DFT results

InS [Pnnm] by GLLB-SC → reciprocal of the direction-averaged inverse hole effective mass 0.809 m0
VPd4Au3 [Fmmm], -2% biaxial strain in the (001) plane by r2SCAN (remark: doubtful: the cells may be in different spin or electronic states, so their differences needn't come from the stated change) → relative change in the (001) interplanar spacing 3.048 %
trigonal BiSF [P3m1] by LDA → reciprocal of the direction-averaged inverse hole effective mass 0.797 m0
AlGa4NP4 [R3m], -3% biaxial strain in the (0001) plane by HSE06 → V/N 17.5 Å³ per atom
tetragonal TiNi<sub>4</sub>Al<sub>5</sub> [P4/mmm] by MEAM (force field) (remark: doubtful: it relaxed to a cell whose proportions differ from the given one's by over 8%) → lowest optical phonon frequency at Γ (imaginary shown as negative) 100.2 cm^-1
Zn5In2S8 [I-4m2], -1.6% uniaxial strain along [110] by HSE06 → V/N 21.8 Å³ per atom
tetragonal CsRbK<sub>2</sub>Ca<sub>4</sub>P<sub>4</sub> [I4mm] by r2SCAN → V/N 32.8 Å³ per atom
tetragonal MgPt<sub>2</sub>Al [P4/mmm], uniaxial strain ε = +1% along [001] by r2SCAN → lattice constant a 2.897 Å, cell length c 7.146 Å, crystal density 12.23 g/cm^3, ⟨d<sub>NN</sub>⟩ 2.664 Å, shortest center-to-vertex distance in the Mg coordination polyhedron 2.836 Å, maximum first-shell Mg–neighbour separation r<sub>max</sub> 2.897 Å